Calculations on PdAu2In (I-4m2, No. 119) with r²SCAN yield an electronic density of states near the Fermi level (within about 0.2 eV) of 0.369 states/eV per atom, an average band velocity magnitude at EF of 9.382 10⁵ m/s and a total-energy difference E − E_P4/mmm of 5.86 meV atom⁻¹.